Simulation summary

## SnCa3Se4 (P4/mmm, tetragonal)
AMSET without the carriers' screening of phonons (r2SCAN's bands fitted to HSE06's, with spin-orbit coupling) results
μh (AMSET, 600 K): 61 cm²/Vs
AMSET power factor S²σ at optimal hole doping at 600 K: 7.6 μW/(cm K²)
Seebeck coefficient calculated with AMSET at 600 K and a hole concentration of 10¹⁹ cm⁻³: 256 uV/K
p-type zT_max at 600 K for an assumed κ_lat: 0.38
μh (AMSET, 600 K, second-best axis): 92 cm²/Vs
polar optical phonon scattering rate of holes in the pure crystal at 600 K: 215.2 per ps

## ordered Mg0.5Zn0.5S (Pna2_1, orthorhombic)
r2SCAN+rVV10 results
atomic volume: 21 Å³/atom

## Gd2CaTe4 (P2/m, monoclinic)
HSE06 hybrid DFT results
calculated Eg: 1.2 eV

## Sr2Co(SeO3)3 (P-1), temperature: 300
Boltzmann equation in PET-OMat, on a structure that the potential relaxed and DFT didn't results
remark: without scattering by spins
lattice thermal conductivity along the b axis at room temperature from the Boltzmann transport equation with a machine-learning potential: 0.76 W/m·K
κph ∥ c (300 K, BTE, ML potential): 1.02 W/m·K

## Ti2Ni3Li5O10 (P-1, triclinic)
r2SCAN+U results
remark: the magnetic order is undecided
max. atomic moment: 1.63 μ_B
μ0M: 0.33 T
ferromagnetic stabilization energy relative to the lowest competing magnetic order: 0.0 meV per magnetic atom

## AuCu3-type Sn3Y, (221)-oriented surface
r2SCAN meta-GGA results
workfunction: 3.9 eV

## Nb2Te (C2/m, monoclinic)
r2SCAN, for the best-conducting or the mean polarisation results
remark: above a zero of ε1 at 0.41 eV that is too damped to count
lowest plasmon excitation energy (polarization-averaged or polarized along the best-conducting direction): 19.58 eV

## Ba3P4 (Fdd2, orthorhombic)
r2SCAN meta-GGA results
incompressibility: 37 GPa

## ordered GaAs0.25P0.75 (Amm2, orthorhombic), (124)-oriented surface
r2SCAN+rVV10 results
γ_surf: 1.0 J/m²

## half-Heusler MgCuSb (F-43m)
r2SCAN meta-GGA results
net spin moment: 0.0 Bohr magnetons per atom

## Ta2Ca3O8 (I4_1/a, tetragonal)
HSE06 hybrid DFT results
calculated Eg: 5.9 eV

## ReTb3B7 (Cmcm, orthorhombic)
r2SCAN meta-GGA results
atomic volume: 12 Å³/atom

## Al2CaAs2O7 (R32, rhombohedral)
HSE06 hybrid DFT results
optical permittivity ε_opt: 2.91
lowest optical phonon frequency at Γ: 57 1/cm
maximum phonon frequency ω_max at Γ (with NAC): 1080 1/cm

## CdLiRbTe2 (I-4m2, tetragonal)
DD-r2SCANH with spin-orbit coupling results
calculated Eg: 2.7 eV

## InAg3Ba4 (Pmm2, orthorhombic)
r2SCAN meta-GGA results
density: 5.45 g cm⁻³
ΔE vs. competing phases: 28 meV/atom
cohesion energy: 2.71 eV atom⁻¹
DOS at the Fermi level: 0.62 per eV per atom

## MoCa3O6 (R-3, rhombohedral)
r2SCAN meta-GGA results
atomic volume: 14 Å³/atom